formula	system	method	remark	Zn 1s XPS binding energy shift (initial-state approximation) referenced to the mean of all Zn sites in the defect-free film [eV]	Zn 1s BE shift (initial state only, same atom, defective minus pristine) [eV]
amorphous InGaZnO4	Zn atom (bonded to 6 O; 3.89 Å from the defect) at interstitial H (charge -1; as H on metal; nearest metals In at 1.8 Å, In at 2.0 Å, Ga at 2.7 Å, Zn at 2.7 Å and Zn at 3.0 Å)	r²SCAN	not checked against measurements; a learned potential made the glass; usually not the lowest form at this charge; includes a lasting rearrangement of the glass; without the cell's charged background, about 0.2 eV higher per unit of positive charge; with the core hole its sign may differ	-0.19	-0.07